Simulation summary

According to spin-polarised G0W0@r2SCAN, Ruddlesden-Popper Sr₃Fe₂O₆ in I4/mmm, No. 139 (start: r²SCAN) has an energy of the lowest unoccupied d state above the CBM (G0W0 from r2SCAN) of 0.00 eV.
According to a hydrogen-like model (on r2SCAN's band mass), an interstitial H atom (Hᵢ) in In₄GeS₄ in Pa3̄, No. 205 (remark: a hydrogen-like estimate) has an E_C − E_D (HSE06) of 0.02 eV and a HSE06 ionization energy of the deepest defect level, measured from the nearer band edge of 0.02 eV.
According to DFT (r2SCAN), the (001) Ba₃Pt₂Zn surface in Pnma, No. 62 has an E_vac − E_F of 2.47 eV.
At the DFT (r2SCAN) level, the (001) Cu3Ti-type Cu₃Sn surface shows a meta-GGA (r2SCAN) adsorption energy for *O of 0.92 eV.